Computed values

α-quartz SiO2(0001) with 9.7 geminal silanols per nm², ordered monolayer of the aminosilane C10H17NSi (O-H* + R-SiMe2(NMe2) → O-SiMe2R* + HNMe2, R = phenyl), 2.44 molecules per nm², 2 per cell by optB88-vdW on rev-vdW-DF2 geometries (remark: not checked against measurements) => average reaction energy per adsorbate (uncoated surface and gas as reference, negative = favourable) -1.02 eV
m-phase ZrO₂ (P21/c) containing yttrium at 3.12% and tantalum at 3.12% of all cations, 0 GPa, Zr₃₀YTaO₆₄ quasirandom supercell, single configuration by LDA (remark: not checked against measurements) => energy relative to the polar orthorhombic Pca2_1 phase -37.1 meV per formula unit
amorphous In-Ga-Zn-O (In:Ga:Zn = 4:2:3), O atom (bonded to 4 In; 3.72 Å from the defect) at an O vacancy holding one H (charge -1; as H on metal; the missing O was bonded to 2 In and 2 Zn; nearest metals Zn at 1.8 Å, Zn at 1.9 Å, In at 2.1 Å, In at 2.5 Å and Zn at 3.6 Å) by LAK on r²SCAN geometries (remark: such values missed their lab check; a learned potential made the glass; it may ionize in a larger cell; metals trap two of the electrons, and in HSE06 such forms are almost never as stable as charge +1) => ¹⁷O quadrupolar coupling constant C_Q -1.44 MHz
a free-standing (0001) film of 3 cation layers cut from wurtzite (P63mc) ZnO, 2×2 cell, with 1 × (O²⁻ added on the positive face and O²⁻ taken off on the negative face) per 36 Å² cell by r²SCAN+rVV10 (remark: not checked against measurements) => diagonal component of the surface stress tensor along the 6.46 Å cell edge (tension positive) 0.12 N/m, surface stress component perpendicular to the 6.46 Å axis (positive in tension) 0.08 N/m, absolute value of the shear surface stress τ_xy with x parallel to the 6.46 Å lattice vector 0.03 N/m
gas-phase dissociation In(C5Me5)Me → InMe + C5Me5 by PBE0-D3(BJ)//ωB97X-D3(BJ) (remark: not checked against measurements) => bond dissociation energy D_0 0.95 eV
chain-C6(ad) → CCCC(ad) + C2(ad) on iridium (111), chain-C6: a chain of bare carbon atoms by optB88-vdW//rev-vdW-DF2 (remark: the same calculation in rev-vdW-DF2 missed its lab check) => activation energy (E_a) relative to the adsorbed reactant state 2.21 eV
gaseous CoHCl(CO)2(NO) by ωB97M-V//ωB97X-D3(BJ) (remark: spin-contaminated) => 2S+1 (ground state) 1
freestanding (101)-oriented tetragonal ZrO₂ (P42/nmc) thin film with a thickness of 5 cation layers, H₂O adsorbed on both surfaces at 3 per 45 Å² each, indexed to lattice parameters 3.6, 3.6 and 5.2 Å by r²SCAN+rVV10 (remark: not checked against measurements) => diagonal component of the surface stress tensor along the 7.19 Å cell edge (tension positive) 0.29 N/m, surface stress component perpendicular to the 7.19 Å axis (positive in tension) 2.11 N/m, absolute value of the shear surface stress τ_xy with x parallel to the 7.19 Å lattice vector 0.46 N/m
diamond-cubic germanium, C-vacancy complex, M_tot = 1 μ_B at q = -1, M_tot = 2 μ_B at q = -2 by HISS (remark: the spin is unsure; such values missed their lab check) => reorganization energy in charge state -1, from the optimized geometry of charge state -2 0.11 eV, electron–phonon coupling strength (Huang–Rhys factor) in charge state -1, from the geometry of charge state -2 10, energy of the effective phonon mode at charge -1, 1D configuration coordinate for the -1/-2 transition 10 meV, reorganization energy in charge state -2, from the optimized geometry of charge state -1 0.13 eV, electron–phonon coupling strength (Huang–Rhys factor) in charge state -2, from the geometry of charge state -1 12, energy of the effective phonon mode at charge -2, 1D configuration coordinate for the -1/-2 transition 11 meV
reaction [Ga(H₂O)₆]³⁺ + C₇H₆N₂ ⇌ [Ga(C₇H₆N₂)(H₂O)₅]³⁺ + H₂O in aqueous solution, ligand, in any protonation state: benzimidazole by ωB97M-V/SMD//B3LYP-D4 with 12 explicit outer waters (remark: this method missed its lab check; the method's mean absolute error on like measurements is 1.8 log units) => log10 of the complex formation constant at 25 °C 2.8, standard molar Gibbs energy of reaction at 25 °C -16.2 kJ/mol
o-hafnia (Pca2₁), vacant O site, charge state -1, total spin 1/2, O site with CN = 4 (avg. O–Hf 2.18 Å), point group ≈ C1 by PBEsol on HSE06 geometries (remark: the electron may be partly the host's own) => total spin-up minus spin-down population of the Hf atoms 0.69 electrons, total spin-up minus spin-down population of the O atoms 0.31 electrons
gas-phase dissociation MgH(OMe) → Mg(OMe) + H by PBE0-D3(BJ)//ωB97X-D3(BJ) (remark: not checked against measurements) => bond dissociation energy D_0 2.78 eV